Computed values

formula	space group	case	method	remark	EA [eV]
BAs	P63/mmc, no. 194	2D sheet, 2 layers	DFT-LDA	-	4.8
SnNaP	P63mc, no. 186	(11-20) surface, 5.9 Å film	PBE0@PBE	-	2.7
α-cristobalite-like CO2	-	(001) surface, 12.7 Å film	GGA-PBE	-	3.5
Mo3TeSe5	-	2D sheet	GGA-PBEsol	doubtful	4.0